Simulation summary

Q: What does r²SCAN+rVV10//rev-vdW-DF2 give for the reaction W(N(CH3)2)2* → W(N(CH3)2)* + N(CH3)2* on Si-terminated tetragonal WSi2(112) (remark: the same calculation in rev-vdW-DF2 missed its lab check)?
A: The barrier height from the adsorbed reactant to the transition state is 0.50 eV.

Q: What does r²SCAN on r²SCAN+rVV10 geometries give for a C atom (in CH3; bonded to 3 H, and to Al of the surface) of reacted SiMe3(OH) (split into C2H7OSi (on Al and O) and CH3 (on Al)) on clean α-Al$_2$O$_3$(0001) surface (areal coverage of 0.73 per square nanometer) (remark: other products may be lower)?
A: The net Bader charge of the carbon atom in the ground state is -0.65 e, the net Bader charge of the core-ionized carbon atom, core-hole charge included is -1.34 e and the Bader electrons gained by the adsorbate upon core-hole creation (overestimates the charge transfer) is 0.16.

Task: estimate the optB88-vdW//rev-vdW-DF2 result for the reaction CpH* → (Cp)* + H* on Al-terminated θ-CuAl2(001) (remark: the same calculation in rev-vdW-DF2 missed its lab check).
Answer: barrier height from the adsorbed reactant to the transition state 1.06 eV and apparent activation barrier, referenced to the gas-phase reactant -0.52 eV

Task: estimate the PBE0-D3(BJ)/SMD//B3LYP-D4 result for the aqueous cleavage of the Ga-O bond of Ga(OH)2(H2O)-OZn(OH)(H2O)2 (a cluster model of an oxide of In, Ga, Zn or Sn, such as IGZO or ITO) by acid hydrolysis with H3O⁺ (reactants plus 3 explicit H2O, etchant conc. 1 M, hydrolysis route) (remark: this method missed its lab check; the change with temperature is unreliable; the metal has fewer neighbors than in many solids, so may react far more easily than its film; the metal may hold too few waters; ωB97M-V's barriers on metals are below measured ones; forms with a further bridge, which can be much lower, were left out).
Answer: log10 of the per-bond transition state theory rate in s⁻¹ at 80 °C in 1 M etchant 3.6 and log10 of the per-bond transition state theory rate in s⁻¹ at 160 °C in 1 M etchant 5.1

Q: What does rev-vdW-DF2 give for TaCl$_5$/Rh(111), clean surface (molecularly adsorbed at 1.01 per nm²)?
A: The shortest interfacial Ta-Rh bond, adsorbate Ta to substrate Rh is 2.48 Å.

Q: What does harmonic transition-state theory on RPBE//rev-vdW-DF2 give for the reaction SiCl2OC(CH3)(CHC(CH3)(O))* → SiClOC(CH3)(CHC(CH3)(O))* + Cl* on Ru/Si-terminated CsCl-type RuSi(110) (remark: the saddle has no imaginary mode on a rigid slab)?
A: The log10 of the forward rate constant in s⁻¹ at 200 °C is 6.0, the log10 of the forward rate constant in s⁻¹ at 300 °C is 7.2, the log10 of the forward rate constant in s⁻¹ at 400 °C is 8.1 and the common logarithm of the rate constant of the back reaction in s⁻¹ per site, at 300 °C and unit coverages is 13.0.

Task: estimate the HISS result for V_O near the a-SiO$_2$/a-InGaZnO$_4$ interface, model 2 (5.2 Å from interface 1 in a-InGaZnO$_4$, coordinated by 1 Ga, 1 In and 2 Zn) (remark: one site in one model; a metastable level in HSE06; the glass itself may hold the carrier; not converged with the cell's size; the same calculation in HSE06 missed its lab check).
Answer: E(+1/0) − E$_V$, with E$_V$ of amorphous InGaZnO$_4$ 2.66 eV

Task: estimate the PBE0-D3(BJ)//ωB97X-D3(BJ) result for the gas-phase dissociative ionization e⁻ + GaMe(NH2)2 → GaMe(NH2) + NH2⁺ + 2 e⁻ (remark: not checked against measurements).
Answer: thermochemical threshold E$_{th}$(0 K) 14.84 eV

Q: What does hybrid DFT (HSE06) give for an O atom (bonded to 2 Si at 1.67 Å and 1 La at 2.76 Å; 2.5 Å into the amorphous SiO2 from the interface) in a stack of a-La$_2$O$_3$ on a-SiO$_2$ (remark: one small model of the interface)?
A: The oxygen partial atomic charge (IAO scheme, ground state) is -0.89 e.

Q: What does scalar-relativistic CCSD(T) give for an isolated system of one neutral potassium atom and one neutral tellurium atom (lowest state found, E(AB) − E(A) − E(B)) (remark: not checked against measurements)?
A: The energy relative to the separated atoms at R = 0.25 Å is 10210.5 eV, the energy relative to the separated atoms at R = 0.3 Å is 6723.5 eV, the energy relative to the separated atoms at R = 0.35 Å is 4537.3 eV, the energy relative to the separated atoms at R = 0.4 Å is 3191.8 eV, the energy relative to the separated atoms at R = 0.45 Å is 2325.6 eV and the energy relative to the separated atoms at R = 0.5 Å is 1747.5 eV.

Task: estimate the r²SCAN with HSE06 band edges result for substitutional Al on the Hf site in polar orthorhombic hafnium(IV) oxide [Pca2$_1$, #29] (remark: a further charge may be stable; this method missed its lab check).
Answer: highest stable defect charge state 1 e and lower limit of the stable charge states -1 e

Task: estimate the r²SCAN+rVV10//rev-vdW-DF2 result for the reaction Ni(dmap)* + H* → Ni* + Hdmap* on Ni-terminated δ-Ni2Si(100) (axes b < a < c) (Hdmap: 1-dimethylamino-2-propanol, dmap: 1-dimethylamino-2-propoxide) (remark: the same calculation in rev-vdW-DF2 missed its lab check; the saddle is only one stage's, and another may be higher; DFT didn't follow the whole path).
Answer: reaction barrier referenced to the separately adsorbed reactants 1.34 eV

Q: What does PBEsol on HSE06 geometries give for substitutional Mg on the Zn site paired with a vacant Zn site in wurtzite zinc monoxide (charge +1, spin 3/2, about Cs symmetry, nucleus: Zn with 4 O at 1.94 to 2.01 Å, 2.01 Å from the atom with the most spin, mean of 2 alike) (remark: the isotropic part lacks core polarization)?
A: The isotropic hyperfine coupling constant of ⁶⁷Zn is -5.84 MHz and the b(⁶⁷Zn) (hyperfine convention A∥ = a + 2b) is 0.81 MHz.

Q: What does DFT (r2SCAN) give for the fcc Ag Σ11[1$\bar{1}$0](441)/($\bar{2}$$\bar{2}$5) ATGB (remark: a lower structure may exist; may depend on the cell's size)?
A: The largest cavity radius, center to nearest nucleus is 2.31 Å.

Task: estimate the RPBE on rescaled rev-vdW-DF2 geometries result for the Al_Nb defect 3.3 Å beneath the Si-terminated (10$\bar{1}$2) surface of NbSi$_2$ (remark: the same calculation in rev-vdW-DF2 missed its lab check on pure metals).
Answer: E$_f$(Al_Nb) with respect to solid Al and Nb 2.60 eV and segregation energy relative to the equivalent site 4.1 Å below the surface (negative if this site is favored) -0.41 eV

Q: What does hybrid DFT (HSE06) give for Cr on Zr's site in free-standing monolayer 1T-ZrS2 (remark: depends on the cell's size; a hybrid suits the metal reservoir poorly; not checked against measurements)?
A: The formation energy when neutral (from bcc Cr and hcp Zr) is 4.11 eV.

Q: What does hybrid DFT (HSE06) give for oxygen interstitial near the interface between orthorhombic HfO$_2$(100) and amorphous SiO$_2$ (distance to interface 2 = 6.2 Å, in a-SiO$_2$, CN(Si) = 2 at q = 0, CN(Si) = 2 at q = -2) (remark: one site in one model; shallow levels aren't counted; its depth differs with its charge)?
A: The favored charge state at E$_F$ = E$_V$ of orthorhombic HfO$_2$ is 0.00 e and the stable charge state with the Fermi level at the CBM of orthorhombic HfO$_2$ is -2 e.

Task: estimate the DFT (r2SCAN) result for Au at an interstitial site in wurtzite gallium mononitride [P6$_3$mc, #186] (spin magnetic moments of 0 and 1 μB in charge states +1 and 0, respectively, metastable in charge state +1) (remark: this method missed its lab check).
Answer: (0/1+) charge transition level above the VBM 2.33 eV and donor ionization energy (0/1+) 0.04 eV

Q: What does transition-state theory on optB88-vdW//r²SCAN+rVV10 give for the reaction O-H* + HfCl4 → O-HfCl3* + HCl at a full inhibitor layer of (dimethylamino)trimethylsilane (bound by SiMe3(NMe2) + H* → SiC3H9* + C2H7N; 2.7 per nm²), less one molecule per cell, on amorphous MoO3 with 4.1 OH per nm² (a model of molybdenum's native oxide) (1.46 nm² cell, gas at 10 Pa) (remark: not checked against measurements; a surface atom is drawn up, over an unknown barrier; one patch of a glass that a learned potential made; with estimated vibrations)?
A: The log10 of the desorption rate constant of the gaseous product in s⁻¹ at 250 °C is 12.8.

Q: What does LAK on r²SCAN geometries give for an O atom (bonded to 2 In and 1 Ga at 1.83 to 2.20 Å) in amorphous indium-gallium oxide (2:1 In:Ga) (sample 1, generated by quenching, no defect introduced) (remark: such values missed their lab check; a learned potential made the glass)?
A: The oxygen-17 quadrupolar coupling C_Q is 4.99 MHz.

Task: estimate the r²SCAN+rVV10 result for the reaction Si-O + H2 → Si-H + H-O of one molecule with one Si-O bond in amorphous Si2N2O (at one 1.64 Å bond picked for a low transition state, with the attacked Si bonded to 1 O and 3 N, and the leaving O to 2 Si at an angle of 115° to the bond) (remark: a learned potential made the glass; the attacked bond doesn't fully break).
Answer: ΔZPE‡ relative to the separated gas molecule and glass host 0.13 eV and ZPE-corrected minus uncorrected reaction energy (both measured from the free gas and the empty glass) 0.25 eV

Q: What does a mean-field microkinetic model on RPBE//rev-vdW-DF2 (worse than guessing on published processes) give for Al$_3$Ta growth by thermal ALD on the aluminum-terminated (110) surface of Al$_3$Ta with Ta((CH$_3$)$_3$CN)(N(CH$_3$)$_2$)3 as the first precursor and AlH(CH$_3$)$_2$ as the second (doses: 10 Pa for 2 s then 100 Pa for 10 s, with 5 s purges) (remark: this model missed its lab check; growth from the precursor alone may be false; the model has no sink for the precursor's carbon, so any that stays limits growth; some by-products' volatility is assumed; the cycles deposit an excess of the co-reactant's metal; the co-reactant alone keeps depositing its own metal)?
A: The net Al loading per cycle at T = 200 °C is 2.2 atoms/nm², the net Ta loading per cycle at T = 200 °C is 0.00 atoms/nm², the net Al loading per cycle at T = 300 °C is 8.4 atoms/nm², the net Ta loading per cycle at T = 300 °C is 0.00 atoms/nm², the net Al loading per cycle at T = 400 °C is 260 atoms/nm² and the net Ta loading per cycle at T = 400 °C is 0.00 atoms/nm².

Q: What does HSE06 (relaxed in HSE06) give for an O vacancy in amorphous In-Ga-Zn oxide (In:Ga:Zn = 10:1:1) (mean over sites) (remark: a learned potential made the glass; not checked against measurements)?
A: The minimum single-hop barrier for vacancy migration, q = +2 is 0.50 eV.

Q: What does LAK on r²SCAN geometries give for an O atom (bonded to 2 In and 1 Zn; 3.88 Å from the defect) at interstitial H (charge +1; as a hydroxyl; nearest metals Zn at 2.3 Å, Zn at 2.4 Å, In at 2.7 Å, In at 2.8 Å and Ga at 2.9 Å) in amorphous mixed oxide of indium, gallium and zinc in the atomic proportions 4:2:3 (remark: such values missed their lab check; a learned potential made the glass; the structure isn't a minimum in HSE06; includes a lasting rearrangement of the glass)?
A: The oxygen-17 quadrupolar coupling C_Q is 5.37 MHz.